Compound & Functional & Density of states N(E) averaged over approximately E_F ± 0.4 eV [states/eV per atom] \\
\hline
C15 HfV2 & WC & 2.069 \\